Relaxed structures from a DFT study of these cases:
- an N vacancy with added F near the interface of Al2O3 on GaN(0001)
- an N vacancy near the interface of Al2O3 on GaN(0001)

They can include metastable forms and reference structures, such as a clean host or a free molecule. Learned potentials proposed many of the starting structures, and made any amorphous part.

A periodic cell (Al52FGa75H4N74O79, charge +1, net moment 1 μB), relaxed in HSE06:
285
Lattice="11.4785 0 0 -0.4415 11.47 0 -0.3313 -0.3754 23.6772" pbc="T T T"
N 0.789 10.104 0.032
N 8.74 2.443 0.099
N 2.518 4.022 0.077
N 10.898 4.819 0.131
N 6.532 0.193 0.231
N 0.321 1.713 0.196
N 4.793 6.274 0.191
N 6.961 8.584 0.16
N 3.901 9.37 0.184
N 1.683 7.07 0.254
N 10.052 7.863 0.289
N 9.16 10.889 0.272
Ga 5.12 1.473 0.677
Ga 2.147 2.209 0.704
Ga 7.285 3.534 0.717
Ga 2.538 10.635 0.742
Ga 10.462 3.025 0.787
Ga 4.302 4.484 0.769
Ga 1.215 5.253 0.801
Ga 3.479 7.584 0.826
Ga 0.359 8.387 0.838
Ga 5.651 9.859 0.831
Ga 10.965 11.355 0.797
Ga 8.307 0.706 0.85
Ga 9.663 6.103 0.92
Ga 6.514 6.876 0.913
Ga 8.685 9.101 0.901
N 5.178 1.462 2.663
N 2.106 2.217 2.673
N 10.495 2.991 2.729
N 7.392 3.754 2.654
N 4.297 4.51 2.724
N 1.219 5.276 2.742
N 2.537 10.637 2.706
N 10.949 11.39 2.738
N 8.283 0.71 2.774
N 9.628 6.039 2.825
N 6.496 6.83 2.828
N 3.425 7.578 2.759
N 0.347 8.349 2.77
N 8.717 9.11 2.819
N 5.642 9.877 2.765
Ga 3.424 0.949 3.35
Ga 5.62 3.233 3.349
Ga 6.5 0.206 3.377
Ga 0.351 1.708 3.367
Ga 8.729 2.495 3.386
Ga 2.538 3.987 3.371
Ga 10.954 4.751 3.426
Ga 7.831 5.529 3.373
Ga 4.725 6.287 3.405
Ga 1.661 7.059 3.404
Ga 10.061 7.847 3.436
Ga 3.862 9.373 3.383
Ga 0.794 10.131 3.41
Ga 9.179 10.906 3.412
Ga 6.953 8.619 3.455
N 6.513 0.196 5.319
N 3.42 0.949 5.303
N 0.342 1.704 5.319
N 8.733 2.484 5.328
N 5.64 3.238 5.295
N 2.534 3.994 5.323
N 7.843 5.527 5.316
N 4.745 6.3 5.34
N 1.657 7.054 5.346
N 3.862 9.368 5.328
N 0.78 10.118 5.348
N 10.942 4.757 5.362
N 10.058 7.827 5.367
N 6.964 8.61 5.378
N 9.181 10.897 5.352
Ga 4.306 4.507 5.944
Ga 11.388 -0.072 6.003
Ga 8.282 0.694 5.974
Ga 5.181 1.459 5.957
Ga 2.099 2.211 5.982
Ga 10.506 2.97 5.994
Ga 7.401 3.751 5.966
Ga 1.225 5.272 6.006
Ga 9.606 6.035 5.98
Ga 6.524 6.809 5.964
Ga 3.421 7.583 5.971
Ga 0.345 8.335 6.006
Ga 8.743 9.113 6.003
Ga 5.625 9.888 5.979
Ga 2.54 10.642 5.983
N 8.289 0.679 7.92
N 5.172 1.459 7.897
N 2.092 2.208 7.936
N 10.515 2.959 7.945
N 7.409 3.749 7.906
N 4.31 4.517 7.879
N 9.603 6.029 7.923
N 6.538 6.823 7.902
N 3.422 7.584 7.911
N 8.762 9.103 7.941
N 5.627 9.894 7.918
N 2.529 10.637 7.925
N -0.078 -0.088 7.952
N 1.216 5.269 7.967
N 0.346 8.321 7.95
Ga 8.734 2.462 8.546
Ga 5.631 3.241 8.513
Ga 2.568 3.984 8.55
Ga 4.765 6.308 8.496
Ga 6.973 8.626 8.526
Ga 3.859 9.374 8.549
Ga 6.508 0.214 8.566
Ga 3.419 0.939 8.585
Ga 0.346 1.675 8.634
Ga 10.902 4.756 8.585
Ga 7.839 5.537 8.566
Ga 1.674 7.064 8.588
Ga 10.063 7.797 8.594
Ga 0.787 10.093 8.621
Ga 9.192 10.892 8.591
N 5.629 3.259 10.435
N 4.78 6.326 10.415
N 6.486 0.258 10.51
N 3.396 0.93 10.536
N 8.74 2.466 10.476
N 2.6 3.981 10.504
N 7.811 5.54 10.522
N 10.068 7.761 10.542
N 6.986 8.675 10.454
N 3.851 9.382 10.484
N 9.215 10.896 10.534
N 0.343 1.64 10.623
N 10.875 4.751 10.555
N 1.698 7.035 10.565
N 0.799 10.024 10.581
Ga 1.224 5.221 11.005
Ga 10.475 2.935 11.141
Ga 7.39 3.725 11.051
Ga 4.376 4.562 11.072
Ga 6.51 6.877 11.073
Ga 3.491 7.594 11.088
Ga 8.772 9.117 11.094
Ga 5.63 9.931 11.066
Ga 8.28 0.685 11.174
Ga 5.141 1.526 11.169
Ga 2.12 2.217 11.194
Ga 2.536 10.618 11.207
Ga 9.534 6.027 11.269
Ga 0.338 8.241 11.254
Ga -0.51 11.276 11.302
H 8.326 0.662 12.714
O 1.108 5.026 12.833
O 6.588 7.394 12.836
O 4.776 1.936 12.944
O 7.314 3.36 12.868
O 4.777 4.78 12.915
O 3.893 7.514 12.886
O 9.081 8.967 12.922
O 5.332 10.004 12.879
O 1.836 2.448 13.031
O 10.402 3 13.076
O 9.036 6.142 13.128
O -0.242 10.708 13.098
O 2.557 10.83 13.088
O 0.231 7.85 13.16
Al 5.604 3.3 13.735
Al 8.147 7.678 13.657
Al 0.522 3.583 13.78
Al 5.301 8.393 13.803
Al 8.729 2.891 13.873
Al 4.046 6.077 13.908
Al 0.85 6.377 13.93
Al 4.161 10.9 13.941
Al 10.578 9.2 14.064
Al 1.139 11.121 14.306
Al 2.859 2.378 14.495
O 2.443 6.197 14.749
O 8.672 1.33 14.761
O -0.278 5.233 14.818
Al 9.35 5.737 14.895
O 6.975 8.624 14.85
O 5.549 0.464 15.007
O 4.12 3.579 14.977
O 4.256 9.425 14.973
O 5.088 6.867 15.064
O 9.65 7.624 15.095
O 3.065 0.727 15.205
O 0.441 0.769 15.19
O 6.658 2.964 15.212
O 8.97 4.026 15.155
O 0.721 9.607 15.232
O 9.458 10.244 15.219
O 1.371 3.132 15.344
Al 10.166 0.498 15.368
Al 7.035 1.168 15.585
O 7.539 5.947 15.669
Al 7.974 9.64 15.929
Al 6.51 7.327 16.116
Al 7.465 4.216 16.256
Al 4.516 0.831 16.486
Al 2.442 6.49 16.493
Al 0.644 1.978 16.627
Al -0.128 5.071 16.612
O 7.265 11.088 16.552
Al 4.324 3.944 16.695
Al 4.084 9.159 16.658
O 10.352 1.444 16.84
O 9.756 5.826 16.94
O 0.763 6.518 16.873
O 2.611 8.209 16.854
Al 0.985 9.062 16.88
Al 9.623 7.612 16.993
O 7.981 8.281 17.079
O 6.155 1.427 17.203
O 3.812 2.351 17.261
O 5.904 4.504 17.32
O 3.215 5.192 17.405
O 5.344 8.065 17.354
O 10.776 8.886 17.434
O 0.025 3.567 17.501
O 3.986 10.751 17.466
O 8.52 3.809 17.738
Al 9.555 2.441 18.015
Al 7.147 0.346 18.068
O 1.529 1.408 18.14
O 1.555 9.84 18.472
Al 9.088 5.353 18.627
O 8.494 1.171 18.752
Al 3.239 2.297 18.924
O 9.69 7.205 18.997
Al 5.842 4.632 19.116
Al 5.072 7.68 19.06
Al 10.278 9.301 19.102
Al 1.534 -0.037 19.205
O 5.916 10.773 19.255
O -0.63 11.018 19.297
Al 0.3 3.47 19.375
O 2.123 3.676 19.376
O 10.704 4.957 19.439
Al 2.922 5.316 19.366
O 4.636 6.013 19.387
O 3.75 8.811 19.447
O 8.69 10.108 19.379
Al 4.093 10.65 19.357
O 10.56 2.192 19.49
O 1.666 6.637 19.462
O 3.39 0.597 19.608
O 4.779 3.274 19.641
O 7.51 5.202 19.591
Al 1.94 8.44 19.649
Al 9.862 0.493 19.671
Al -0.205 6.664 19.807
Al 7.119 9.659 19.866
O 6.503 8.063 19.953
O 0.106 8.498 20.081
O 1.574 -0.291 21.133
O 6.73 2.137 21.342
O 0.525 3.629 21.325
O 3.062 5.137 21.313
O 3.975 10.626 21.331
O 9.31 0.618 21.406
Al 7.601 5.06 21.397
Al 5.211 2.952 21.494
O 8.98 3.835 21.493
O 5.805 4.779 21.486
O 2.032 8.644 21.472
O 3.405 2.288 21.56
O 10.766 6.312 21.551
O 7.252 9.713 21.639
Al 3.156 0.456 21.664
O 10.017 9.231 21.75
O 7.988 6.811 21.787
O 4.827 7.635 21.758
Al 0.47 9.582 21.757
Al 8.349 2.125 21.875
Al 2.232 3.648 21.853
Al 10.595 4.524 21.904
Al 6.624 8.033 21.894
Al 4.494 5.892 21.995
Al 3.659 9.004 22
Al 9.605 7.499 22.137
Al 8.766 10.458 22.127
H 6.228 -0.22 22.889
H -0.032 1.319 22.854
H 1.351 6.728 22.913
F 7.526 4.741 23.321
N 3.071 0.518 23.648
N 5.227 2.864 23.654
